Computed values

[r2SCAN+rVV10] rhombohedral Sc2GeSe (space group R-3m), (10-17) slab: WF = 4.34 eV
[r2SCAN] Li2PbGeS4 (space group I-42m): computed band-gap energy = 2.64 eV [experiment: band gap = 2.41 eV (tetragonal)]
[r2SCAN] tetragonal FeGdSi (space group P4/nmm): volume = 17.9 Å3/atom
[HSE06] orthorhombic Bi2Ag4O5 (space group Pnna): computed Eg^dir = 3.01 eV, density = 8.03 g cm⁻³, signed distance to the hull of all other phases (positive above) = 10 meV/atom
[r2SCAN] triclinic SmNaF4 (space group P1): volume = 12.7 Å3/atom
[r2SCAN] triclinic Mo3Cu2Se4 (space group P-1), (010) slab, slab: large: r2SCAN Ead(OH) = 0.382 eV
[r2SCAN] rhombohedral LaBa3O4 (space group R-3m), (01-12) slab: surface energy σ = 0.55 J/m^2
[r2SCAN+rVV10] tetragonal BiScSr (space group I4/mmm), (001) slab: WF = 2.18 eV
[r2SCAN] trigonal GaMn3V2 (space group P-3m1): incompressibility = 90 GPa
[r2SCAN] Ca3MgSn2O8 (space group C2/c), (001) surface: surface energy σ = 1.11 J/m^2
[r2SCAN] tetragonal Ta2Se (space group P4/nmm), (001) slab: surface energy σ = 0.08 J/m^2
[r2SCAN] rhombohedral In3GeO6 (space group R-3), (0001) slab, another termination (remark: may be polar): surface energy σ = 0.65 J/m^2